Calculations on Ia-3 In2O3 with 4.8×10²⁰ Y atoms/cm³ occupying 1.56% of the In positions (supercell with periodic neutral dopants, first shell 6 O, lattice vectors of the undoped host (r2SCAN), local symmetry 2) with r²SCAN (remark: not checked against measurements; another form is close in energy, and other methods may prefer it) yield a Δa/a per unit doping concentration of 1.58 Å3 and a calculated lattice-strain contribution to the doping-induced band gap change of -0.013 eV.